Computed values

At the r2SCAN+rVV10 level, monoclinic La₃Te₂S [C2/m, #12] shows a wavelength of the dip in R(λ) of 570 nm and a R at the reflectance dip of 16 %. At the r2SCAN meta-GGA level, hexagonal SnTi₅ [P6̄2m, #189] shows a maximum ρλ over the transport axes of 26.8 ×10⁻¹⁶ Ω m² and a transport spin polarization of -16 %. At the r2SCAN meta-GGA level, rhombohedral Al₂Tl₃F₉ [R3̄c, #167] shows a 6s orbital population per Tl atom (occupied states) of 1.9, a centroid of the occupied Tl 6s PDOS (E_VBM = 0) of -1.33 eV, a 6p orbital population per Tl atom (occupied states) of 0.4, a centroid of the occupied Tl 6p PDOS (E_VBM = 0) of -2.99 eV, a 3p orbital population per Al atom (occupied states) of 0.5 and a centroid of the occupied Al 3p PDOS (E_VBM = 0) of -4.06 eV. At the r2SCAN meta-GGA level, hexagonal PuCl₃ [P6₃/m, #176] shows a local magnetic moment on Pu of 4.79 μB.